First-principles data

With HSE06 on r2SCAN geometries, we obtain for an O atom (neighbours Ga at 1.87 Å (which has 4 O), Ga at 1.92 Å (4 O), Zn at 2.01 Å (4 O); 2.68 Å from the defect) at an O vacancy (charge +1; the missing O was bonded to 1 In, 1 Ga and 2 Zn; nearest metals Ga at 1.8 Å, Zn at 2.2 Å, In at 2.5 Å, Zn at 2.6 Å and Zn at 3.2 Å) in non-crystalline In–Ga–Zn oxide with [In]:[Ga]:[Zn] = 1:1:4 (remark: not checked against measurements; a learned potential made the glass; this form is never the stable one in HSE06) a Fermi contact coupling A_iso of ¹⁷O of -128 MHz, a smallest-magnitude ¹⁷O A-tensor principal component of -115 MHz, an intermediate-magnitude principal value of the ¹⁷O hyperfine tensor of -116 MHz and a principal value of A(¹⁷O) with the largest magnitude of -154 MHz. Calculations on the complex formed by a substitutional Pd atom and the H interstitial in silicon-I (q = -1, point group C1, approximately Cs) with r2SCAN meta-GGA (remark: the structure may be metastable in r2SCAN; the ground state's spin is unsure) yield a length of the H–Pd bond at the defect center in a supercell of 64 lattice sites with single-k-point sampling of 1.615 Å and a net integrated spin magnetization of 0 Bohr magnetons. Calculations on TiO2:Ba (rutile, 1 Ba_Ti + 1 V_O in 8 f.u.) (lowest-energy arrangement identified, zero stress, space group Cm (No. 8)) with r2SCAN+rVV10 (remark: not checked against measurements; the rutile cell is partly reconstructed) yield an effective coordination number (ECN) of barium of 6.2, a greatest distance of any Ba atom from its ideal site of 0.67 Å and a greatest distance of any O atom from its ideal site of 0.74 Å. With r2SCAN+rVV10, we obtain for a Pca2_1 HfO2 (010) slab in vacuum (6 cation layers) (polar axis along c, 2 H2O adsorbed on each surface per 26 Å² cell) (remark: not checked against measurements; sensitive to the arrangement of H) an absolute electrostatic potential energy difference between the vacuum regions on either side of the slab of 0.00 eV and an ionisation potential shift relative to the clean slab (measured from the bulk valence band maximum, averaged over the two faces) of -0.59 eV.